formula & symmetry & functional & result \\
\hline
Al$_{8}$Ni & No. 139 & r²SCAN & plasma frequency 8.16 eV; Fermi velocity v$_{F}$ (rms) 9.60 ×10⁵ m/s; ρ$_{0}$ × λ 7.58 ×10⁻¹⁶ Ω m²; ħω_p,min 7.72 eV; highest plasma frequency ω$_{p}$ in any direction 8.97 eV; ρλ product along the best axis 6.29 ×10⁻¹⁶ Ω m² \\
CaY4Te5 & I4/m & r²SCAN+rVV10 & average partial charge on calcium by Bader partitioning 1.39 e; average partial charge on yttrium by Bader partitioning 1.65 e; average partial charge on tellurium by Bader partitioning -1.59 e \\